| Compound | Symmetry | Method | Maximum ρλ over the transport axes [×10⁻¹⁶ Ω m²] |
|---|---|---|---|
| PtCu5Zn6 | Immm | DFT (r2SCAN) | 11.4 |